formula, case, functional, "shortest interfacial Al-P bond, adsorbate Al to substrate P [Å]", maximum adsorption-induced Al–C bond length change [Å]
AlEt3 adsorbed on bare InP(110), "coverage 0.68 per nm², intact", r2SCAN+rVV10, 2.49, 0.070